compound	symmetry	case	functional	remark	result	lab value
wurtzstannite HgCu2GeS4	-	Bi_Ge center, 1/4 substitution	LDA	-	calculated maximum bandgap in the neighbourhood of the Fermi energy 0.334 eV; calculated electronic gap between occupied and empty levels 0.000 eV	undoped HgCu2GeS4 (high-temperature orthorhombic, Pmn21): band gap = 1.6 eV
KNaGdTaO5	P4/nmm	S substituting for O (4-fold site), 1 in 20	r2SCAN0	-	calculated maximum bandgap in the neighbourhood of the Fermi energy 5.413 eV; calculated electronic gap between occupied and empty levels 5.413 eV; total magnetic moment per cell 28 μB; largest atomic spin magnetic moment 6.967 μB	-
scheelite-type MoSrO4	-	Ba_Sr center, 1/8 substitution	HSE06	-	calculated maximum bandgap in the neighbourhood of the Fermi energy 5.277 eV; calculated electronic gap between occupied and empty levels 5.277 eV	-
chalcopyrite AgGaSe2	I-42d	Mo substituting for Ga, 1 in 10	HSE06	doubtful	calculated maximum bandgap in the neighbourhood of the Fermi energy 0.609 eV	undoped AgGaSe2 (chalcopyrite, I-42d): band gap = 1.8 eV (298 K, direct)
ordered In0.5Al0.5As0.375Sb0.625	Cm	neutral Vac_Al center (next to 2 As and 2 Sb), supercell of 32 atoms	LDA	-	calculated maximum bandgap in the neighbourhood of the Fermi energy 0.266 eV; calculated electronic gap between occupied and empty levels 0.000 eV	-
ZnO	F-43m	Sn substituting for Zn, 1 in 16	SCAN0	-	calculated maximum bandgap in the neighbourhood of the Fermi energy 2.475 eV; calculated electronic gap between occupied and empty levels 2.475 eV	undoped ZnO (zinc blende, F-43m): band gap = 3.27 eV
ordered Rb0.5K1.5CuAs	Pm	neutral Vac_As center (8-fold site), supercell of 32 atoms	PBEsol	doubtful: a label or description may not fit the structure that was computed	calculated maximum bandgap in the neighbourhood of the Fermi energy 0.817 eV	-
Ti2Ba3S7	I4/mmm	-	HSE06	-	calculated maximum bandgap in the neighbourhood of the Fermi energy 0.598 eV; calculated electronic gap between occupied and empty levels 0.598 eV	-